formula  space group  system  functional  remark  result
Au1 Br4 Cs5  No. 139  -  DFT-PBEsol  -  softest optical mode frequency at q = 0 (negative if unstable) 12.99 cm^-1; mean clamped-ion dielectric constant 2.898; isotropically averaged refractive index n(λ → ∞) 1.702; birefringence (n_e − n_o) -0.021
CaMgSi  F-43m  -  DFT-PBEsol  without LO-TO splitting  highest-frequency Γ mode without LO–TO splitting 277 cm^-1
Nb4InC2S  P-6m2  -  DFT-PBEsol  -  ρ(300 K) 21 μΩ-cm
Al1 In3 O8 Zn2  No. 166  -  DD-r2SCANH  -  calculated band gap E_g 4.5 eV
Hf2MoTl  Cmmm  -  PBEsol+DMFT  -  largest local d moment surviving at long times in the paramagnet 0.088 Bohr magnetons; highest instantaneous on-site magnetic moment of the d electrons 1.675 Bohr magnetons; quasiparticle mass enhancement 1.041
Ag1 Cu1 S4 Tl2  No. 121  +3.6% biaxial strain in the (001) plane, other dimensions held  PET-MAD-S 1.6 (machine-learned potential)  -  softest optical mode frequency at q = 0 (negative if unstable) 45.86 cm^-1
PdTe2  P-3m1  -1.5% uniaxial strain along [0001]  DFT-r2SCAN  -  softest optical mode frequency at q = 0 (negative if unstable) 74.43 cm^-1
S1 Sb1 Sc2  No. 166  -  SOGGA  -  volume per atom 20 Å3/atom
Al1 Ga2 N3 Zr6  No. 12  -  DFT (LDA)  doubtful: it includes the strain energy of another functional's geometry  ΔH_f -1.4 eV per atom
Hf1 S1 Se3 Sn1  No. 156  -  optB88-vdW  -  ΔH_f -0.9 eV per atom
Li1 O4 Rb2 Tc1  No. 82  -  DFT-r2SCAN  without LO-TO splitting  highest-frequency Γ mode without LO–TO splitting 811 cm^-1
Al2 As3 In1  No. 44  -  DFT-PBEsol  -  lattice parameter a 4.110 Å; b-axis lattice constant 12.32 Å; unit-cell edge length c 5.809 Å; volumetric mass density 4.444 g/cm^3; mean nearest-neighbor separation 2.481 Å